Simulation summary

Calculations on the (010) Mn5Co6Ga surface in Cmmm, orthorhombic (Mn2Co2-terminated, with Mn2Co2 beneath) with r2SCAN yield a workfunction of 4.35 eV.

Calculations on the (110) Fe6Ge5 surface in C2/m, monoclinic (FeGe-terminated, with Ge beneath) with r2SCAN yield a workfunction of 4.46 eV.

With r2SCAN, we obtain for the (0001) AlB2-type BaGa2 surface in P6/mmm, hexagonal (terminated by half a plane of Ba, with 2 Ga beneath) a workfunction of 1.38 eV.

Calculations on the (100) surface of HfRuSb in F-43m (ending in half a plane of Ru over HfSb) with r2SCAN yield a workfunction of 3.70 eV.

Calculations on the (10-10) Ni3Sn-type MoRh3 surface (terminated by 2 Rh, with MoRh beneath) with r2SCAN yield a workfunction of 4.83 eV.

With r2SCAN, we obtain for the (10-10) YAu2Ga surface in P63/mmc, hexagonal (terminated by 2 Ga, with YAu2 beneath) a workfunction of 4.53 eV.

Calculations on the (010) Sc5Al surface in Cmmm, orthorhombic (Sc-terminated, with Sc and Sc beneath) with r2SCAN yield a workfunction of 3.50 eV.

Calculations on the (110) Hf4CN3 surface in Pm-3m, cubic (terminated by half a plane of Hf2N2, with Hf2CN beneath) with r2SCAN yield a workfunction of 2.44 eV.

With r2SCAN, we obtain for the (103) Sc2Ti2SbAs surface in I4mm, tetragonal (Ti-terminated, with Sb beneath) a workfunction of 3.67 eV.

Calculations on the (10-11) Mg2Ni3Ga surface in R-3m, rhombohedral (terminated by half a plane of Mg, with Ni beneath) with r2SCAN yield a workfunction of 3.94 eV.

Calculations on the (100) tetragonal Ta5Si3 surface (Ta-terminated, with Si beneath) with r2SCAN yield a workfunction of 4.50 eV.

Calculations on the (001) SrRh2Ga2 surface in Fddd, orthorhombic (Rh-terminated, with SrGa2 beneath) with r2SCAN yield a workfunction of 3.35 eV.